[r²SCAN+rVV10+SOC] GeSiCSn (P3m1, No. 156): electronic DOS in a window of about ±0.4 eV centered on the Fermi energy = 0.269 states/eV per atom
[DFT (PBE)] Hf3CN2 (P6322, No. 182), ε_biax = +2.4% in the (0001) plane, all other strains zero: electronic DOS in a window of about ±0.4 eV centered on the Fermi energy = 0.291 states/eV per atom
[DFT (r2SCAN)] 1T'-molybdenum ditelluride: electronic DOS in a window of about ±0.4 eV centered on the Fermi energy = 0.302 states/eV per atom
[DFT (PBEsol)] SrLaNiO4 (Cmcm): electronic DOS in a window of about ±0.4 eV centered on the Fermi energy = 0.206 states/eV per atom
[DFT (r2SCAN)] PbSi5C3Ge3 (P3m1, No. 156), ε_[1-100] = +1.5%, uniaxial: electronic DOS in a window of about ±0.4 eV centered on the Fermi energy = 0.086 states/eV per atom
[DFT (LDA)] Mn2AuIn (P4/mmm, No. 123): electronic DOS in a window of about ±0.4 eV centered on the Fermi energy = 0.655 states/eV per atom, maximum atom-resolved spin moment = 3.547 μB
[rev-vdW-DF2] ZrNbN2 (Amm2, No. 38): electronic DOS in a window of about ±0.4 eV centered on the Fermi energy = 0.388 states/eV per atom
[DFT (PBE)] V4C3Si (P63/mmc, No. 194), constrained to the Nb4C3Si lattice: electronic DOS in a window of about ±0.4 eV centered on the Fermi energy = 0.833 states/eV per atom
[SCAN] Sn4STe7 (P3m1), on the lattice of Mo4STe7: electronic DOS in a window of about ±0.4 eV centered on the Fermi energy = 0.604 states/eV per atom
[vdW-DF-cx] TaTiN2 (Amm2, No. 38): electronic DOS in a window of about ±0.4 eV centered on the Fermi energy = 0.530 states/eV per atom, maximum atom-resolved spin moment = 0.154 μB
[GFN1-xTB (tight binding)] NbW3S3Se5 (Cm, No. 8), ε_[001] = -1%, uniaxial: electronic DOS in a window of about ±0.4 eV centered on the Fermi energy = 0.304 states/eV per atom, E_strain = 0.862 meV/atom, σ_uniaxial (tensile > 0) = -1.597 GPa
[DFT (PBE)] KOs2S6 (Fd-3m, No. 227), P = 2 GPa: electronic DOS in a window of about ±0.4 eV centered on the Fermi energy = 0.866 states/eV per atom